{"compound": "WMoTe4", "system": "sheet, -0.75% uniaxial strain in its plane, at right angles to a shortest lattice vector", "method": "Stillinger-Weber (force field)", "E(ε) − E(0) [meV/atom]": 0.539, "uniaxial stress (tension positive) [N/m]": -0.623}
{"compound": "Ga2AlAs3", "space_group": "P-4m2", "system": "(110) biaxial strain, ε = +4.5%", "method": "DFT (PBEsol)", "remark": "doubtful: the gap is so narrow that the bands may be inverted", "directionally averaged hole effective mass (harmonic mean) [m_e]": 0.044}
{"compound": "Pb4C3Ge", "space_group": "P-4m2", "method": "r2SCAN meta-GGA", "D(E) averaged from about 0.2 eV below to about 0.2 eV above EF [states/eV per atom]": 0.186}
{"compound": "Au9Ag2CuIn3", "space_group": "P3m1", "system": "at p = 4 GPa", "method": "DFT (PBE)", "lattice parameter a [Å]": 4.536, "c lattice constant [Å]": 16.75, "D_calc [g/cc]": 13.34, "average nearest-neighbor distance [Å]": 2.701, "distance from gold to the closest atom in its first coordination shell [Å]": 2.558, "first-shell Au bond distance (max.) [Å]": 3.366}